DFT results

| compound | symmetry | case | method | result |
|---|---|---|---|---|
| Ti2TaRuAl4 | Pmm2 | - | TASK | electronic density of states near the Fermi level (within about 0.4 eV) 0.567 states/eV per atom |
| orthorhombic Sb₂S₃ | - | Sb-site Zr (3-fold site), 1/16 substitution | rVV10 | substitutional energy -2.8 eV |
| YCo₂Si₂ (100) | I4/mmm | 5.7 Å thick | PBEsol | surface formation energy 2.4 J/m^2 |
| La2Ni3Zn5 | P-4m2 | neutral Ni interstitial, 30-atom cell, from the pure elements | PBEsol | E_form 0.1 eV |